Formula, Symmetry, Theory, Mean Be-site bond distance (CN = 3) [Å]
Sr4BeCdP2As2, Pm, r2SCAN, 2.314